Simulation summary

## SiH4(ads) on (CH3)3CN-precovered Mo(110) with a (CH3)3CN areal density of 1.7 × 10^14 cm⁻², slab cell with a surface area of 1.75 nm²
optB88-vdW//rev-vdW-DF2 results
remark: the same calculation in rev-vdW-DF2 missed its lab check on clean surfaces; an adsorbed state may be short-lived; it may split as it lands
ΔE_ads (negative for stable adsorption): -2.40 eV

## cyclo[CH(SiH3)CHCHCHCH](ads) on NiSi2(111), Si-terminated
r²SCAN+rVV10//rev-vdW-DF2 results
remark: the same calculation in rev-vdW-DF2 missed its lab check
ΔE_ads (negative for stable adsorption): -1.48 eV
ΔEf (vs. SiH4(g), CH4(g), H2(g)): 5.28 eV

## octafluorocyclobutane adsorbed on hydroxylated α-Al2O3(0001), with 15.3 bridging OH per nm², 0.73 intact molecules per nm²
r²SCAN+rVV10 in VASP results
remark: not checked against measurements
binding energy to the surface (negative if bound): -0.46 eV

## acetic acid adsorbed on bare β-Ga2O3(010), 0.73 intact molecules per nm²
ωB97M-V//r²SCAN+rVV10 results
remark: the surface is metastable, as it has a lower form; at best metastable, as a reacted form is lower in r2SCAN+rVV10; a bond of the surface opens
binding energy to the surface (negative if bound): -2.18 eV

## HCl on fluorinated wurtzite ZnO(10-10) with 11.9 F/nm², 0.75 intact molecules per nm²
RPBE-D3//r²SCAN+rVV10 results
remark: not checked against measurements; the surface is metastable, as it has a lower form; at best metastable, as a reacted form is lower in r2SCAN+rVV10
binding energy to the surface (negative if bound): -0.24 eV

## NH3 on hydroxylated m-HfO2(-111) (2.3 terminal OH, 2.3 bridging OH, 2.3 H2O per nm²), 0.76 intact molecules per nm²
RPA@PBEsol//r²SCAN+rVV10 results
remark: not checked against measurements
binding energy to the surface (negative if bound): -1.07 eV

## adsorbed SiH2 on TMS-capped α-cristobalite SiO2(101), 2.4 O-TMS/nm² and 2.4 OH/nm², 0.61 intact molecules per nm²
RPBE-D3//r²SCAN+rVV10 results
remark: not checked against measurements; distant slab atoms move, so it may depend on the cell's size; one of several forms of this termination; at best metastable, as a reacted form is lower in r2SCAN+rVV10
binding energy to the surface (negative if bound): -0.83 eV

## Al(CH3)F2(ads) on Ru(0001)
rev-vdW-DF2 results
remark: this method missed its lab check; some starts fell apart, so it may be short-lived
ΔE_ads (negative for stable adsorption): -1.41 eV
formation energy ΔEf with respect to solid aluminum and gaseous CH4, HF and H2: -3.47 eV

## MoO2Cl2 adsorbed on Si(111)-(1×1)-H with monolayer H termination of the top Si atoms, 0.87 intact molecules per nm²
ωB97M-V//r²SCAN+rVV10 results
remark: not checked against measurements; at best metastable, as a reacted form is lower in r2SCAN+rVV10
binding energy to the surface (negative if bound): -0.35 eV

## SiHMe3 adsorbed on a free monolayer of MoS2, with one top S in 16 missing, 0.72 intact molecules per nm²
rev-vdW-DF2//r²SCAN+rVV10 results
remark: not checked against measurements
binding energy to the surface (negative if bound): -0.40 eV

## Mo(NtBu)2(NMe2)2 adsorbed on β-Si3N4(0001) with 6.0 F and 6.0 NH per nm², 0.67 intact molecules per nm²
HSE06-D3//r²SCAN+rVV10 results
remark: not checked against measurements
binding energy to the surface (negative if bound): -0.81 eV

## Al(C2H5)2Br on Al-terminated gamma-TiAl(110)
rev-vdW-DF2 results
remark: this method missed its lab check; some starts fell apart, so it may be short-lived
ΔE_ads (negative for stable adsorption): -1.52 eV
formation energy ΔEf with respect to solid aluminum and gaseous HBr, CH4 and H2: 0.21 eV